DFT results

Task: estimate the rev-vdW-DF2 result for a 2D form of CuSnO2 (P4mm, No. 99) (4 monolayers) (remark: doubtful).
Answer: E_vac − E_F 5.4 eV

Q: What does PBE give for LuFeGaO4 (R3m, No. 160)?
A: The max. atomic spin moment m_s is 3.567 Bohr magnetons.

Q: What does PBEsol give for TiMoP (Pmn21, No. 31)?
A: The E_form is -0.9 eV per atom.

Q: What does r²SCAN give for In6Al (C2/m, No. 12) (remark: doubtful: it relaxed to a cell whose proportions differ from the given one's by over 8%)?
A: The mean atomic volume is 25 A^3/atom.

Q: What does PBE give for silver hydrogen difluoride (R-3m, No. 166) (remark: doubtful: it includes the strain energy of another functional's geometry)?
A: The E_form is -1.3 eV per atom.

In the lab, LiBaH3 (Pm-3m) shows a = 4.023 Å (inverse cubic perovskite, 298 K, XRD).
Q: What does PBEsol give for inverse perovskite barium lithium hydride?
A: The cell length a is 3.951 Å.

Q: What does PBEsol give for a (11-20) slab of Ge2SiC (P3m1, No. 156) (7.0 Å thick film)?
A: The surface energy per unit area is 0.5 J m⁻².

Q: What does MACE-MPA-0+D3(BJ) (machine-learned potential) give for BaPbSr2Ti4O12 (P4/mmm, No. 123)?
A: The C44 is 107.3 GPa, the maximum zone-centre vibrational frequency of the computational cell is 798.7 cm⁻¹, the ν (Hill average) is 0.256, the v_L (polycrystal) is 7.244 km/s, the transverse sound velocity v_t of the polycrystalline aggregate is 4.149 km/s and the Debye characteristic temperature from elastic data is 594.4 K.

Q: What does PBE give for a (0 0 1) slab of MnVO4 (P21/c, No. 14) (4.9 Å thick film)?
A: The surface energy per unit area is 0.6 J m⁻².

Task: estimate the PBE result for a neutral Ta-on-Al antisite (site 2 of 5) in TaWAl10 (P312) (36-atom cell).
Answer: near-Fermi-level density of states (DOS, window half-width ≈ 0.4 eV) 0.262 states/eV per atom

Q: What does PBE+D3(BJ) give for In3GaTe2Se2 (P3m1, No. 156)?
A: The cell length a is 4.115 Å and the unit-cell parameter c is 16.94 Å.

Q: What does PBE give for a (1 0 0) slab of TaWO4 (Cmmm, No. 65) (3.5 Å thick film)?
A: The near-Fermi-level density of states (DOS, window half-width ≈ 0.2 eV) is 0.636 states/eV per atom.

Q: What does PET-OMat-S (machine-learned potential) give for CaSiTe3 (R3m) (remark: doubtful: it includes the strain energy of another functional's geometry)?
A: The E_form is -0.4 eV per atom.

Task: estimate the PBE result for an I_S center (3-fold site) in a sheet of Bi4S3Te3 (on 1 of 6 sublattice sites) (remark: doubtful).
Answer: E_vac − E_F 4.5 eV

Q: What does PBEsol give for the (11-20) surface of Al2CS (R-3m) (4.8 Å film)?
A: The E_vac − E_F is 4.1 eV.

Q: What does PBE give for a (1 0 0) slab of IrSnO4 (Cmmm, No. 65) (10.0 Å thick film)?
A: The E_vac − E_F is 6.5 eV.

Q: What does PBE give for a (11-20) slab of CdZnSe2 (P3m1, No. 156) (8.1 Å thick film)?
A: The E_vac − E_VBM is 5.9 eV.

Q: What does PBEsol give for ThGeTe (I4/mmm, No. 139)?
A: The isotropic shear modulus μ (Hill approximation) is 47.60 GPa, the Young's modulus E in the Hill approximation is 120.3 GPa, the C11 is 138.6 GPa, the C12 is 54.72 GPa, the C13 is 63.48 GPa and the C33 is 122.7 GPa.

Task: estimate the LDA result for a 2D form of BiSb3SeTe5 (Cm, No. 8) (1L nanosheet).
Answer: conduction band minimum below the vacuum level 4.6 eV

Q: What does PBEsol give for Hf8C5 (R-3m, No. 166)?
A: The cell length a is 6.507 Å, the unit-cell parameter c is 15.86 Å, the density is 12.74 g/cm³, the mean nearest-neighbour distance is 2.257 Å and the avg. distance from Hf to its 3 NNs is 2.261 Å.

Task: estimate the PET-OMat-S (machine-learned potential) result for In4AlSb5 (I-4).
Answer: mean atomic volume 35 A^3/atom

Task: estimate the PBEsol result for Ta3Nb3As2P4 (Cm, No. 8).
Answer: E_form -0.9 eV per atom

Q: What does vdW-DF-cx give for a (0 1 0) slab of Pd4Au3Ag2In3 (Imm2, No. 44) (18.9 Å thick film)?
A: The calculated band gap E_g is 0.0 eV.

Q: What does HSEsol give for a slab model of the (100) surface of sodium zinc antimonide (≈9 Å thick, Zn → Mg substitution at the outermost Zn sites)?
A: The conduction band minimum below the vacuum level is 3.0 eV.